PdBr2 (R-3m) was studied in rev-vdW-DF2 (remark: doubtful), where its DOS near E$_F$ (about ±0.4 eV) equals 1.348 states/eV per atom.
TiZrN2 (P-6m2) was studied in GGA-PBEsol, where its cell volume per atom equals 11 Å³/atom.
Within r²SCAN+D3(BJ), HfZrNb2Se8 (P2/m) is found to have a DOS near E$_F$ (about ±0.4 eV) of 0.435 states/eV per atom.
A sheet of InGaS2 (two layers, parallel, S over a hollow) was studied in PBE+D3(BJ) (remark: doubtful), where its ionization potential (IP) equals 6.3 eV.